Simulation summary

According to r2SCAN+rVV10, Cu<sub>2</sub>SiSe<sub>3</sub>(010) with a NaCl(110) overlayer has a work of separation of 0.503 J/m^2, a shortest nearest-neighbour distance across the interface of 2.29 angstrom and an interface dipole of -1.88 eV.
According to r²SCAN, Na2AlSi3ON5 in P31 has a ρ of 3.15 g cm⁻³, a decomposition energy ΔE<sub>d</sub> (compound minus competing phases) of 34 meV per atom and a cohesive energy of the solid of 5.36 eV per atom.
At the r2SCAN+rVV10 level, tetragonal Ni<sub>2</sub>YSi<sub>2</sub> in I4/mmm (partner: Mg(0001), face: (1 1 0)) shows an adhesion energy per unit area on Mg(0001) calculated with r2SCAN+rVV10 of 3.03 J/m^2 and a r2SCAN+rVV10 wetting ratio with Mg(0001) of 2.14.
At the r²SCAN level, Sc4CuBi2 in P-4m2 (partner: MgO(001)) shows an adhesion energy per unit area on MgO(001) from r2SCAN DFT of 0.65 J/m^2.
According to r2SCAN+rVV10, Pn-3m SiC2N4(110) on P21/m TiS3(10-1) has a work of separation of 0.217 J/m^2, a shortest nearest-neighbour distance across the interface of 2.18 angstrom and an interface dipole of -0.103 eV.
According to G0W0 with spin-orbit coupling, tetragonal ZrHf<sub>3</sub>MgCa<sub>3</sub>O<sub>12</sub> in P4<sub>1</sub> has a calculated band gap of 6.74 eV.
According to r2SCAN+rVV10 with HSE06 band edges, SrCl<sub>2</sub>(111) on a SiS<sub>2</sub>(100) substrate has an E<sub>v</sub>(film) - E<sub>v</sub>(substrate) of -1.22 eV and an E<sub>c</sub>(film) - E<sub>c</sub>(substrate) of 1.56 eV.
According to r2SCAN+rVV10, CoAl<sub>2</sub>O<sub>4</sub>(110) with a MgAl<sub>2</sub>O<sub>4</sub>(110) overlayer has a work of separation of 4.80 J/m^2, a shortest nearest-neighbour distance across the interface of 1.91 angstrom and an interface dipole of -1.02 eV.